crystal; symmetry; system; functional; remark; result; expt.
niggliite (PtSn); -; +1.5% isotropic strain within the (0001) plane; PET-OMat-S (machine-learned potential); without LO-TO splitting; highest zone-center phonon frequency 185 cm⁻¹; -
1T-PdSe2; P-3m1; +2% uniaxial strain along [0001], other dimensions held; WC; -; "density of states within about 0.2 eV of the Fermi level 0.412 states/eV per atom; mean Fermi velocity 4.854 10⁵ m/s"; -
ScRhCoCd; Imm2, no. 44; -; r²SCAN; -; net magnetic moment 0.22 μB per atom; -
InGaSb; P6_3/mmc, no. 194; -; r²SCAN; doubtful: the cell and its end members may not have kept one structure; energy of mixing from In2Sb and Ga2Sb in the P63/mmc structure 8.144 meV/atom; -
B1 lead selenide; -; -; B3LYP; -; computed smallest direct gap 1.451 eV; smallest direct gap = 0.29 eV (rocksalt, 300 K, direct)
Cd4Zn3S6Se; R3m, no. 160; under 1 GPa pressure; GGA-PBEsol; without LO-TO splitting; highest zone-center phonon frequency 338 cm⁻¹; -
AuLiCuPSe4; I-4, no. 82; -; r²SCAN; doubtful; hole mass (harmonic mean over directions) 0.874 m_e; -
RuPtGeSi; Pmc2_1, no. 26; -; DFT-LDA; -; density of states within about 0.2 eV of the Fermi level 0.122 states/eV per atom; -